Formula  Space group  Theory  Remark  Hole mass (harmonic mean over directions) [m_e]
monoclinic AlNbO4 (aluminum niobate)  P2/c  r²SCAN  doubtful  2.025
Sr2MgP2  Cmc21  LDA  -  0.511
monoclinic TiZr2S3H3I3  Cm  r2SCAN+D3(BJ)  -  1.173
rhombohedral Sc2SnTe4  R-3m  MGGAC  -  0.526
AgGeSeF  P4/nmm  GGA-PBEsol  -  0.344
monoclinic InScGaN3  P2/m  r²SCAN  -  0.468
Al3AsSb2  P3m1  MS0  -  0.237
Sr4CaS5  I4/mmm  r²SCAN  -  0.567